Simulation summary

Within PBEsol, ZrSc3Co8Al4 (Pm-3m) is found to have a bulk modulus of 160 GPa.
Within LDA, the Ni4Al(001) surface (I4/m) (7.1 Å film) is found to have a density of electronic states g(E) within roughly 0.2 eV on either side of the Fermi level of 1.609 states/eV per atom.
The point defect Lu_{Y} in Y2C3N6 (C2/m) (1 in 8) was studied in HISS (remark: doubtful: the cell isn't fully relaxed), where its theoretical width of the largest electronic gap close to EF equals 4.146 eV and its theoretical electronic gap between occupied and empty levels equals 4.146 eV.
The point defect N_{O} in Ra2LaMoO6 (I4/mmm) (1 in 18) was studied in PBEsol, where its density of electronic states g(E) within roughly 0.4 eV on either side of the Fermi level equals 0.301 states/eV per atom.
Within HSE06+D3(BJ), Ga8TaTe7 (C2/m) (close pair) is found to have a density of electronic states g(E) within roughly 0.4 eV on either side of the Fermi level of 0.166 states/eV per atom.
A (100) film of FeIr2Pt (about 8 Å thick, with Ru for the outermost Fe) was studied in LDA, where its density of electronic states g(E) within roughly 0.2 eV on either side of the Fermi level equals 1.311 states/eV per atom, its spin polarization near the Fermi level equals -9.16 % and its largest on-site spin moment equals 2.639 Bohr magnetons.
Within rVV10, the neutral point defect Va_{Se} (site 7 of 8) in NbW2MoSe8 (Cm) (24-atom cell, from the pure elements) is found to have a defect formation enthalpy ΔHf of 2.40 eV.
Al3AsSb2 (P6_3mc) was studied in LDA, where its c13 equals 30.85 GPa, its c33 equals 127.8 GPa, its c44 equals 25.54 GPa, its Poisson's ratio (Voigt–Reuss–Hill average) equals 0.277, its empirical-model Hv equals 4.822 GPa and its polycrystalline longitudinal sound velocity equals 4.965 km s⁻¹.